Within DFT-PBE, Ga on the Ge site (3-fold site) in SnGe2SeTe2 [#156] (1 in 8) is found to have a calculated E_LUMO − E_HOMO of 0.000 eV.

A neutral native Ge interstitial in Ge [#166] (under +2% of biaxial strain in the (111) plane, 32-atom cell) was studied in optB86b-vdW, where its calculated E_LUMO − E_HOMO equals 0.000 eV.